Within r2SCAN meta-GGA, VPd3Pt2 (space group Cmmm, #65) is found to have an unscreened free-electron (Drude) plasma energy of 4.57 eV, a smallest eigenvalue of the unscreened plasma frequency tensor of 3.61 eV, a plasmonic quality factor −ε_1/ε_2 at 633 nm of 0.30, a solar absorptance of an opaque sample of 30 %, a daylight transmission at 10 nm thickness of 13 % and a width of the hyperbolic region of 0.00 eV. MgCoRhAl (space group F-43m, #216) was studied in r2SCAN meta-GGA, where its unscreened free-electron (Drude) plasma energy equals 4.68 eV, its energy of the lowest plasmon mode equals 17.02 eV, its plasmonic quality factor −ε_1/ε_2 at 633 nm equals 0.34, its solar absorptance of an opaque sample equals 38 %, its daylight transmission at 10 nm thickness equals 25 % and its average imaginary part of the interband relative permittivity (800–2500 nm) equals 29.